{"compound": "Ti8C4H", "space_group": "R-3m, #166", "method": "r²SCAN", "mass density [g cm⁻³]": 4.47, "cohesive energy per atom [eV atom⁻¹]": 6.16, "DOS at the Fermi level [per eV per atom]": 0.38}
{"compound": "Ni5Pd3", "space_group": "R-3m, #166", "method": "r²SCAN", "mass density [g cm⁻³]": 10.23, "decomposition energy ΔEd (compound minus competing phases) [meV atom⁻¹]": 66, "cohesive energy per atom [eV atom⁻¹]": 4.39, "DOS at the Fermi level [per eV per atom]": 1.03}
{"compound": "B3SSe2", "space_group": "P-3m1, #164", "method": "r2SCAN+rVV10", "mass density [g cm⁻³]": 4.00, "decomposition energy ΔEd (compound minus competing phases) [meV atom⁻¹]": 36, "cohesive energy per atom [eV atom⁻¹]": 4.85}
{"compound": "Hf4S8Zn", "space_group": "F-43m, #216", "method": "r²SCAN", "mass density [g cm⁻³]": 6.18, "decomposition energy ΔEd (compound minus competing phases) [meV atom⁻¹]": 8, "cohesive energy per atom [eV atom⁻¹]": 5.55, "DOS at the Fermi level [per eV per atom]": 0.39}
{"compound": "MoNi4Cu2Tl", "space_group": "I-4m2", "method": "r²SCAN", "mass density [g cm⁻³]": 9.96, "decomposition energy ΔEd (compound minus competing phases) [meV atom⁻¹]": 89, "cohesive energy per atom [eV atom⁻¹]": 4.20, "DOS at the Fermi level [per eV per atom]": 0.77}
{"compound": "AlCo6Ti", "space_group": "Fm-3m, #225", "method": "r²SCAN", "mass density [g cm⁻³]": 7.72, "decomposition energy ΔEd (compound minus competing phases) [meV atom⁻¹]": 166, "cohesive energy per atom [eV atom⁻¹]": 4.72, "DOS at the Fermi level [per eV per atom]": 0.55}
{"compound": "ordered CoGe0.25Si1.75", "space_group": "Fd-3m, #227", "method": "r²SCAN", "mass density [g cm⁻³]": 5.48, "decomposition energy ΔEd (compound minus competing phases) [meV atom⁻¹]": 43, "cohesive energy per atom [eV atom⁻¹]": 4.96, "DOS at the Fermi level [per eV per atom]": 0.32}
{"compound": "BMoW", "space_group": "Fmmm, #69", "method": "r²SCAN", "mass density [g cm⁻³]": 13.18, "decomposition energy ΔEd (compound minus competing phases) [meV atom⁻¹]": 49, "cohesive energy per atom [eV atom⁻¹]": 6.90, "DOS at the Fermi level [per eV per atom]": 0.61}
{"compound": "YFe11B", "space_group": "P4/nmm", "method": "r²SCAN", "mass density [g cm⁻³]": 7.32, "decomposition energy ΔEd (compound minus competing phases) [meV atom⁻¹]": 64, "cohesive energy per atom [eV atom⁻¹]": 4.77, "DOS at the Fermi level [per eV per atom]": 0.69}
{"compound": "BaO4Ru", "space_group": "I4_1/amd, #141", "method": "r²SCAN", "mass density [g cm⁻³]": 4.43, "decomposition energy ΔEd (compound minus competing phases) [meV atom⁻¹]": 36, "cohesive energy per atom [eV atom⁻¹]": 5.06}
{"compound": "Al5As2Cu3Se6", "space_group": "I2_13, #199", "method": "r2SCAN+rVV10", "mass density [g cm⁻³]": 4.54, "decomposition energy ΔEd (compound minus competing phases) [meV atom⁻¹]": -2, "cohesive energy per atom [eV atom⁻¹]": 4.05}
{"compound": "CaLaSi2", "space_group": "Amm2, #38", "method": "r²SCAN", "mass density [g cm⁻³]": 3.95, "decomposition energy ΔEd (compound minus competing phases) [meV atom⁻¹]": 26, "cohesive energy per atom [eV atom⁻¹]": 4.54, "DOS at the Fermi level [per eV per atom]": 0.65}